Q: What does GGA-PBEsol give for TaNbO<sub>5</sub> in P2/m, monoclinic (ε<sub>biax</sub> = +2.25% in the (001) plane)?
A: The mean electron mass is 1.16 m_e.

Q: What does GGA-PBE give for Ge<sub>3</sub>Si<sub>3</sub>N<sub>8</sub> in Pm, monoclinic (-1% strain applied along the [001] axis)?
A: The mean electron mass is 0.37 m_e.

Q: What does vdW-DF-cx give for PbHgTe<sub>2</sub> in P3m1, trigonal (remark: doubtful)?
A: The mean electron mass is 0.10 m_e.

Q: What does r2SCAN+D3(BJ) give for InTeI in P21/c?
A: The mean electron mass is 1.11 m_e.

Task: estimate the GGA-PBE result for beta-germanium(IV) nitride (uniaxially strained by +2.25% along [1-100], zero transverse strain).
Answer: mean electron mass 0.20 m_e

Task: estimate the r2SCAN+rVV10 result for PbSiN2 in P3m1 (+1% biaxial strain in the (0001) plane) (remark: doubtful).
Answer: mean electron mass 0.60 m_e

Task: estimate the r2SCAN meta-GGA result for Sr2HfPbO6 in Fm-3m (remark: doubtful).
Answer: mean electron mass 0.35 m_e

Task: estimate the GGA-PBE result for vacancy-ordered double perovskite cesium titanium(IV) chloride (3 GPa).
Answer: mean electron mass 2.46 m_e

Q: What does GGA-PBEsol give for SnGe<sub>3</sub>Si<sub>2</sub>N<sub>8</sub> in Pm, monoclinic (-1.5% strain applied along the [100] axis)?
A: The mean electron mass is 0.32 m_e.

Q: What does PW91 give for an isolated sheet of Bi<sub>2</sub>Te<sub>2</sub>S?
A: The mean electron mass is 0.10 m_e.

Task: estimate the GGA-PBE result for Ge<sub>4</sub>SSe<sub>7</sub> in C2, monoclinic.
Answer: mean electron mass 1.58 m_e

Q: What does DFT-LDA give for GaAl2As3 in P3m1 (+1.6% uniaxial strain along [1-100])?
A: The mean electron mass is 0.08 m_e.